{"compound": "Y3Re7In2 intermetallic", "space_group": "R-3m, No. 166", "method": "r2SCAN, with independent particles", "film's extinction coefficient k at 365 nm": 2.75, "film's refractive index n at 365 nm": 2.37}
{"compound": "YBiSe2 (yttrium bismuth selenide)", "space_group": "R-3m, No. 166", "method": "G₀W₀@r2SCAN", "lifetime of electrons at 2 eV by G0W0 [fs]": 7.7, "inelastic mean free path of electrons at 2 eV by G0W0 [nm]": 3.6, "inelastic mean free path of electrons at 5 eV by G0W0 [nm]": 1.6, "lifetime of holes at 2 eV by G0W0 [fs]": 13.4, "inelastic mean free path of holes at 2 eV by G0W0 [nm]": 4.3}
{"compound": "lutetium nickel borocarbide (LuNi2B2C)", "space_group": "I4/mmm, No. 139", "method": "r²SCAN", "net moment [μB/atom]": 0.00}
{"compound": "lanthanum tritelluride (LaTe3)", "space_group": "Cmcm, No. 63", "method": "r²SCAN", "width of the hyperbolic range of photon energy [eV]": 1.90, "chroma C*": 25, "lightness L*": 72, "redness a*": 15, "yellowness b*": 21, "least plasma energy over polarisations [eV]": 0.44}
{"compound": "PbMo3Te3 (lead molybdenum telluride)", "space_group": "Imma, No. 74", "method": "r2SCAN+rVV10", "volume [Å³/atom]": 27.6}
{"compound": "Cs2NdReN4 (cesium neodymium rhenium nitride)", "space_group": "Pmn21, No. 31", "method": "DD-r2SCANH", "remark": "4f levels left out", "calculated band gap [eV]": 3.55}
{"compound": "(100) BeZn3Si2O8 surface", "space_group": "C2, No. 5", "method": "r²SCAN", "surface energy [J/m2]": 1.10}
{"compound": "trirutile-type nickel antimonate", "method": "r2SCAN+U", "bulk modulus [GPa]": 202}
{"compound": "NaNi2O4 (sodium nickel oxide)", "space_group": "P2/m, No. 10", "method": "r2SCAN+U", "density [g/cm³]": 4.46, "energy above competing phases [meV/atom]": 17}
{"compound": "Pt3Ir4Hf4Sc3Sb7", "space_group": "R3m, No. 160", "method": "r2SCAN with the gap of HSE06, with independent particles", "film's extinction coefficient k at 365 nm": 2.51, "film's refractive index n at 365 nm": 4.06}
{"compound": "ScTi2N3 (scandium titanium nitride)", "space_group": "I4/mmm, No. 139", "system": "double counting: following, bands: r2scan, kelvin: 600, wavelength: 633", "method": "r2SCAN+DMFT at 600 K with no U on the anions", "paramagnet's gap in DMFT's optics [eV]": 0.0, "reflectance at 633 nm by DMFT [%]": 53, "absorption coefficient at 633 nm by DMFT [per μm]": 36.4, "weight of the conductivity under 0.5 eV by DMFT, as a share of the bands' [%]": 93, "solar absorptance of a metal's flat surface by DMFT [%]": 41, "daylight transmittance of a 10 nm film by DMFT [%]": 75}
{"compound": "Hf2V2WO12 (hafnium vanadium tungsten oxide)", "space_group": "Pbcn, No. 60", "method": "HSE06", "calculated least direct gap [eV]": 4.73}